B2 Ba1 Ga2 O7 (Cmcm, #63) by r2SCAN → frequency of the highest phonon mode 1443 cm⁻¹, highest LO phonon frequency at Γ 1443 cm⁻¹, ⟨ω_ph⟩ 493 cm⁻¹, first-moment Debye temperature 946 K, widest gap in the phonon density of states 186 cm⁻¹, zero-point energy correction 91.7 meV per atom
FrClF4 (C2/c) by r2SCAN → frequency of the highest phonon mode 640 cm⁻¹, highest LO phonon frequency at Γ 639 cm⁻¹, ⟨ω_ph⟩ 216 cm⁻¹, first-moment Debye temperature 414 K, widest gap in the phonon density of states 104 cm⁻¹, zero-point energy correction 40.1 meV per atom
Ag1 B1 Se2 (P-1, #2) by r2SCAN+rVV10 → frequency of the highest phonon mode 855 cm⁻¹, ⟨ω_ph⟩ 234 cm⁻¹, first-moment Debye temperature 448 K, widest gap in the phonon density of states 219 cm⁻¹, zero-point energy correction 43.5 meV per atom, specific heat at constant volume at 298 K 0.310 J/g·K
Ir1 Sb2 (P2_1/c, #14) by r2SCAN → frequency of the highest phonon mode 234 cm⁻¹, ⟨ω_ph⟩ 151 cm⁻¹, first-moment Debye temperature 290 K, widest gap in the phonon density of states 0 cm⁻¹, zero-point energy correction 28.1 meV per atom, specific heat at constant volume at 298 K 0.164 J/g·K
Fe2 Ge2 U1 (I4/mmm, #139) by r2SCAN → frequency of the highest phonon mode 285 cm⁻¹, ⟨ω_ph⟩ 159 cm⁻¹, first-moment Debye temperature 305 K, widest gap in the phonon density of states 0 cm⁻¹, zero-point energy correction 29.6 meV per atom, specific heat at constant volume at 298 K 0.237 J/g·K
S3 Sr1 (P-42_1m, #113) by r2SCAN → frequency of the highest phonon mode 471 cm⁻¹, highest LO phonon frequency at Γ 471 cm⁻¹, ⟨ω_ph⟩ 196 cm⁻¹, first-moment Debye temperature 377 K, widest gap in the phonon density of states 186 cm⁻¹, zero-point energy correction 36.5 meV per atom
Eu2 I1 P1 (R-3m, #166) by r2SCAN+rVV10 (remark: may be too low, without LO-TO splitting) → frequency of the highest phonon mode 258 cm⁻¹
C6 Co1 Dy1 N6 (P6_3/mmc, #194) by r2SCAN → frequency of the highest phonon mode 2265 cm⁻¹, ⟨ω_ph⟩ 589 cm⁻¹, first-moment Debye temperature 1131 K, widest gap in the phonon density of states 1602 cm⁻¹, zero-point energy correction 109.6 meV per atom, specific heat at constant volume at 298 K 0.633 J/g·K
γ-P3N5 (Imm2) by r2SCAN → frequency of the highest phonon mode 1297 cm⁻¹, highest LO phonon frequency at Γ 1297 cm⁻¹, ⟨ω_ph⟩ 650 cm⁻¹, first-moment Debye temperature 1248 K, widest gap in the phonon density of states 8 cm⁻¹, zero-point energy correction 120.9 meV per atom
P6 Si2 Sr5 (Pbam, #55) by r2SCAN+rVV10 → frequency of the highest phonon mode 463 cm⁻¹, highest LO phonon frequency at Γ 463 cm⁻¹, ⟨ω_ph⟩ 204 cm⁻¹, first-moment Debye temperature 391 K, widest gap in the phonon density of states 28 cm⁻¹, zero-point energy correction 37.9 meV per atom
Mg6SnO8 (Fm-3m) by r2SCAN → frequency of the highest phonon mode 694 cm⁻¹, highest LO phonon frequency at Γ 694 cm⁻¹, ⟨ω_ph⟩ 381 cm⁻¹, first-moment Debye temperature 731 K, widest gap in the phonon density of states 30 cm⁻¹, zero-point energy correction 70.8 meV per atom
Sr2AuRhO6 (C2/m) by r2SCAN (remark: has imaginary modes; may be too low, without LO-TO splitting) → frequency of the highest phonon mode 699 cm⁻¹
Ga2 Ni1 S4 (P-3m1, #164) by r2SCAN+rVV10 → frequency of the highest phonon mode 459 cm⁻¹, ⟨ω_ph⟩ 233 cm⁻¹, first-moment Debye temperature 446 K, widest gap in the phonon density of states 42 cm⁻¹, zero-point energy correction 43.3 meV per atom, specific heat at constant volume at 298 K 0.475 J/g·K
CaC2O4 (Pmna) by r2SCAN → frequency of the highest phonon mode 1736 cm⁻¹, highest LO phonon frequency at Γ 1736 cm⁻¹, ⟨ω_ph⟩ 595 cm⁻¹, first-moment Debye temperature 1142 K, widest gap in the phonon density of states 433 cm⁻¹, zero-point energy correction 110.7 meV per atom
SrCaF2 (R-3m) by r2SCAN (remark: may be too low, without LO-TO splitting) → frequency of the highest phonon mode 345 cm⁻¹
Ag1 I3 Tl2 (R-3, #148) by r2SCAN+rVV10 → frequency of the highest phonon mode 134 cm⁻¹, highest LO phonon frequency at Γ 134 cm⁻¹, ⟨ω_ph⟩ 57 cm⁻¹, first-moment Debye temperature 110 K, widest gap in the phonon density of states 23 cm⁻¹, zero-point energy correction 10.6 meV per atom